Computed values

formula  symmetry  case  theory  remark  result
isolated W adatom on Mo(110) with 25% Ru in the top layer  -  -  transition-state theory on PBEsol with r²SCAN+rVV10's prefactor  not checked against measurements; the added element's arrangement is assumed; the prefactor is assumed, and may be tenfold off  rate per path of exchange with a surface atom (25 °C) 4.1e-17 s⁻¹; rate per path of exchange with a surface atom (100 °C) 2.4e-11 s⁻¹; rate per path of exchange with a surface atom (250 °C) 9.3e-05 s⁻¹; rate per path of exchange with a surface atom (400 °C) 0.41 s⁻¹
gas-phase ligand exchange between HfH₂(CH₃O)₂ and BH₃ to form HfH₃(CH₃O) and BH₂OCH₃  -  -  ωB97X-D3(BJ)  -  Hf-H distance (new bond in the first product) 1.87 Å; Hf-H Mayer bond order (new bond in the first product) 0.96; Hirshfeld charge on the Hf in the first product 0.73 e; B-O distance (new bond in the second product) 1.34 Å; B-O Mayer bond order (new bond in the second product) 1.38; Hirshfeld charge on the B in the second product 0.19 e
CCHCHCHC adsorbed on CsCl-type RuSi(110), Ru/Si termination, Si precoverage 14.4 nm⁻²  -  0.97 nm² cell  rev-vdW-DF2  this method missed its lab check on clean surfaces; the surface itself rearranges  formation energy (against CH4(g) and H2(g)) 5.57 eV; change in adsorption energy from the clean surface (positive if weaker) -0.92 eV
polar orthorhombic (Pca21) HfO2 with Y on 6.25% of the cation sites and compensating vacancies on 1.56% of the O sites  -  (111) film at +1% biaxial strain, one quasi-random Hf30Y2O63 cell, uniform polarization reversal with oxygen crossing the cation planes, through Pbcm  r²SCAN  the same calculation in r2SCAN+rVV10 missed its lab check; real films switch at far lower fields  intrinsic coercive field from the path's steepest slope (forward) 20.0 MV/cm; intrinsic coercive field from the path's steepest slope (backward) 19.5 MV/cm
amorphous In-Ga-O with In:Ga = 1:2  -  In atom (neighbours O at 2.07, 2.15, 2.23 and 2.27 Å; nearest metal Ga at 3.15 Å; 5.0 Å from the defect) at an O vacancy holding one H (charge 0; as H on metal; the missing O was bonded to 3 Ga; nearest metals Ga at 1.6 Å, Ga at 2.2 Å, Ga at 2.6 Å, Ga at 2.8 Å and Ga at 3.1 Å)  LAK on r²SCAN geometries  a learned potential made the glass; this form is never the stable one in HSE06  net s spin on the atom (in its PAW sphere) 0.062 electrons; net p spin on the atom (in its PAW sphere) 0.044 electrons; net d spin on the atom (in its PAW sphere) 0.007 electrons
reactant complex of the gas-phase protolysis Hf(N(CH3)2)4 + CH3CH(CH3)OH → Hf(CH3CH(CH3)O)(N(CH3)2)3 + HN(CH3)2  -  singlet  PBE0-D3(BJ)//ωB97X-D3(BJ)  not checked against measurements  enthalpy at 298 K relative to the separated reactants -46.2 kJ/mol
thermal CoSi₂ ALD with the precursor [Co(acac)3] pulsed before the co-reactant SiH₂Cl₂ on the mixed Co–Si termination of CoSi₂(110)  -  doses: 10 Pa for 2 s then 100 Pa for 10 s, with 5 s purges, acac: acetylacetonate  a mean-field microkinetic model on optB88-vdW//rev-vdW-DF2 (worse than guessing on published processes)  this model missed its lab check; the model has no sink for the precursor's carbon, so any that stays limits growth; some by-products' volatility is assumed; saturation is unsure, as dense layers rebuild the surface; no growth of CoSi2, with solid C favoured; that may be false, as this functional puts deposition too far uphill  net Co growth per cycle (100 °C) 0.00 atoms/nm²; net Si growth per cycle (100 °C) 0.00 atoms/nm²; net Co growth per cycle (200 °C) 0.00 atoms/nm²; net Si growth per cycle (200 °C) 0.00 atoms/nm²; net Co growth per cycle (300 °C) 0.00 atoms/nm²; net Si growth per cycle (300 °C) 0.0056 atoms/nm²
Al₃Ti  I4/mmm  Y dissolved, rich limits set by the pure elements or spontaneous vacancies, ignoring other compounds  r²SCAN  this method missed its lab check  equilibrium activation energy of diffusion by Al vacancies, from its most stable site (Ti-rich) 3.11 eV; equilibrium activation energy of diffusion by Al vacancies, from its most stable site (Al-rich) 5.70 eV